Calculated properties

## NbSi3C4 (Pm), P_C (site 1 of 8), substituted fraction x = 1/16
mBEEF results
near-Fermi-level density of states (DOS, window half-width ≈ 0.4 eV): 0.181 states/eV per atom

## TlCrOsO6(11-20) (P312), film 7.6 angstroms in thickness
DFT-r2SCAN results
valence band maximum below the vacuum level: 6.36 eV

## VRuNiGa (I-4m2), Mn_Ni, substituted fraction x = 1/8
rev-vdW-DF2 results
remark: doubtful: it includes the strain energy of another functional's geometry
substitutional energy: 0.11 eV

## ordered Sn0.25Ge0.75O2 (P2/m), Cl_O (site 3 of 4), substituted fraction x = 1/32
MACE-MPA-0+D3(BJ) (machine-learned potential) results
substitutional energy: 3.23 eV